Computed values

r²SCAN+SOC gives the (100) surface of V7Ru in I4/mmm (8.4 Å film) (remark: doubtful: it includes the strain energy of another functional's geometry) a surface energy of 2.82 J/m2.